DFT results

Calculations on the product complex of the gas-phase abstraction Rh(cod)Cp + F → Rh(cyclo[CH2CH2CHCHCH2CHCHCH])Cp + HF (doublet; cod: 1,5-cyclooctadiene) with ωB97X-D3(BJ) yield a S − S(separated reactants) at 298 K and 1 bar of -102.0 J/(mol K), a Hirshfeld charge of the first reactant fragment of 0.23 e and a net spin population on the first reactant fragment of 1.00.

With ωB97X-D3(BJ), we obtain for the reactant complex of the gas-phase ligand exchange Sc(N(CH3)2)3 + Si2H6 → ScH(N(CH3)2)2 + CH3N(CH3)SiH2SiH3 (multiplicity = 1) a S − S(separated reactants) at 298 K and 1 bar of -159.6 J/(mol K), an internuclear distance R(Sc–Si) of the additional bond between the two reactant fragments of 3.05 angstrom, a Mayer bond order of the additional Sc–Si bond between the two reactants of 0.20 and a Hirshfeld charge of the first reactant fragment of -0.12 e.

Calculations on the reactant complex of the gas-phase protolysis Ta(NH2)3I2 + NH3 → Ta(NH2)4I + HI (singlet) with ωB97X-D3(BJ) yield a S − S(separated reactants) at 298 K and 1 bar of -146.2 J/(mol K) and a Hirshfeld charge of the first reactant fragment of -0.24 e.

With ωB97X-D3(BJ), we obtain for the encounter complex for gas-phase conversion of TiH<sub>3</sub>I and BH<sub>3</sub> into TiH<sub>4</sub> and BH<sub>2</sub>I by ligand exchange (multiplicity = 1) a S − S(separated reactants) at 298 K and 1 bar of -145.6 J/(mol K), an internuclear distance R(Ti–B) of the additional bond between the two reactant fragments of 2.10 angstrom, a Mayer bond order of the additional Ti–B bond between the two reactants of 0.65, an internuclear distance R(Ti–H) of the additional bond between the two reactant fragments of 1.92 angstrom, a Mayer bond order of the additional Ti–H bond between the two reactants of 0.30 and an internuclear distance R(H–B) of the additional bond between the two reactant fragments of 1.27 angstrom.

With ωB97X-D3(BJ), we obtain for the reactant complex of the gas-phase ligand exchange YCp3 + AlCl3 → YCp2Cl + AlCpCl2 (multiplicity = 1) a S − S(separated reactants) at 298 K and 1 bar of -167.0 J/(mol K) and a Hirshfeld charge of the first reactant fragment of 0.38 e.

Calculations on the encounter complex for gas-phase conversion of SiH<sub>2</sub>I<sub>2</sub> and AlI<sub>3</sub> into SiHI<sub>3</sub> and AlHI<sub>2</sub> by ligand exchange (multiplicity = 1) with ωB97X-D3(BJ) yield a S − S(separated reactants) at 298 K and 1 bar of -164.0 J/(mol K), an internuclear distance R(I–Al) of the additional bond between the two reactant fragments of 2.73 angstrom, a Mayer bond order of the additional I–Al bond between the two reactants of 0.52 and a Hirshfeld charge of the first reactant fragment of 0.25 e.

Calculations on the reactant complex of the gas-phase reaction Ru(cyclo[CHCHCHCHN])(EtCp) + Si(NH2)4 → Ru(cyclo[CHCHCHCHN])(NH2) + Si(NH2)3(cyclo[C(CH2CH3)CHCHCHCH]) (singlet; second reactant: a molecular model of an amino group; surface modeled: silicon nitride) with ωB97X-D3(BJ) yield a S − S(separated reactants) at 298 K and 1 bar of -161.4 J/(mol K) and a Hirshfeld charge of the first reactant fragment of 0.03 e.

Calculations on the pre-reactive complex for the protonolysis reaction MoO<sub>2</sub>Cl<sub>2</sub> + CH<sub>3</sub>CH<sub>2</sub>OH → MoO<sub>2</sub>(CH<sub>3</sub>CH<sub>2</sub>O)Cl + HCl in the gas phase (multiplicity = 1) with ωB97X-D3(BJ) yield a S − S(separated reactants) at 298 K and 1 bar of -159.7 J/(mol K) and a Hirshfeld charge of the first reactant fragment of -0.15 e.

With ωB97X-D3(BJ), we obtain for the gas-phase adduct of RhCl3 with H2O preceding oxidative addition to form RhH(OH)Cl3 (singlet) (remark: a ground state's spin is unsure) a S − S(separated reactants) at 298 K and 1 bar of -144.3 J/(mol K).

With ωB97X-D3(BJ), we obtain for the product-complex minimum on the gas-phase potential energy surface for the protolysis MoH<sub>3</sub>Cl<sub>2</sub> + H<sub>2</sub> → MoH<sub>4</sub>Cl + HCl (doublet spin state) a S − S(separated reactants) at 298 K and 1 bar of -103.2 J/(mol K), a Hirshfeld charge of the first reactant fragment of -0.03 e and a net spin population on the first reactant fragment of 1.00.

Calculations on an intermediate of the gas-phase protolysis Pt(CH3)2CpCl + HCl → Pt(CH3)CpCl2 + CH4 (singlet, whose only reacting bonds are the old Pt-C and the new H-C) with ωB97X-D3(BJ) yield a S − S(separated reactants) at 298 K and 1 bar of -129.0 J/(mol K), an internuclear distance R(Pt–H) of the additional bond between the two reactant fragments of 1.92 angstrom, a Mayer bond order of the additional Pt–H bond between the two reactants of 0.19 and a Hirshfeld charge of the first reactant fragment of 0.59 e.

With ωB97X-D3(BJ), we obtain for the reactant complex of the gas-phase abstraction Ga(CH3)3 + F → Ga(CH2)(CH3)2 + HF (doublet) a S − S(separated reactants) at 298 K and 1 bar of -97.3 J/(mol K), an internuclear distance R(Ga–F) of the additional bond between the two reactant fragments of 1.79 angstrom, a Mayer bond order of the additional Ga–F bond between the two reactants of 0.90, a Hirshfeld charge of the first reactant fragment of 0.35 e and a net spin population on the first reactant fragment of 0.99.

Calculations on the entrance-channel complex of the gas-phase SiF4 + (CH3)2NNH2 → SiF3NHN(CH3)2 + HF protolysis (singlet) with ωB97X-D3(BJ) yield a S − S(separated reactants) at 298 K and 1 bar of -175.5 J/(mol K) and a Hirshfeld charge of the first reactant fragment of -0.30 e.

With ωB97X-D3(BJ), we obtain for the reactant complex (RC) for the abstraction Al(C<sub>2</sub>H<sub>5</sub>)<sub>3</sub>(g) + O(g) → Al(CH<sub>3</sub>CH)(C<sub>2</sub>H<sub>5</sub>)<sub>2</sub>(g) + OH(g) (spin triplet) a S − S(separated reactants) at 298 K and 1 bar of -105.1 J/(mol K), an internuclear distance R(Al–O) of the additional bond between the two reactant fragments of 1.76 angstrom, a Mayer bond order of the additional Al–O bond between the two reactants of 1.08, a Hirshfeld charge of the first reactant fragment of 0.31 e and a net spin population on the first reactant fragment of 1.05.